DFT results

* HfAl2O5 (amorphous), reaction Hf-O + H2 → Hf-H + H-O of one molecule with one Hf-O bond, at one 1.93 Å bond picked for a low transition state, with the attacked Hf bonded to 7 O, and the leaving O to 2 Hf at an angle of 150° to the bond, at the transition state: r²SCAN+rVV10 (remark: a learned potential made the glass; the attacked bond doesn't fully break) Hf–O distance (attacked atom to leaving atom) 2.11 Å, interatomic distance from the attacked Hf center to the attacking H of the reacting molecule 1.93 Å, H···H distance (attacking atom of the molecule to transferred atom) 1.24 Å, distance of the transferred hydrogen atom from the leaving oxygen atom 1.07 Å
* La2Hf2O7 (amorphous), reaction Hf-O + H2O → Hf-OH + H-O of one molecule with one Hf-O bond, at one 2.03 Å bond picked for a low transition state, with the attacked Hf bonded to 6 O, and the leaving O to 1 Hf and 3 La at angles of 87°, 95° and 96° to the bond, in the product: r²SCAN+rVV10 (remark: a learned potential made the glass; other bonds change too; the molecule falls apart with no barrier; the attacked bond doesn't fully break) Hf–O distance (attacked atom to leaving atom) 2.35 Å, Hf···O separation of the attacked centre and the guest molecule's O 2.25 Å, O–H distance (O from the molecule, H the transferred atom) 1.91 Å, distance of the transferred hydrogen atom from the leaving oxygen atom 0.97 Å